[HISS] PtRh3 in I4/mmm, (100)-oriented surface, t_film = 7.6 Å (remark: doubtful: it includes the strain energy of another functional's geometry): surface energy per unit area = 2.72 J/m^2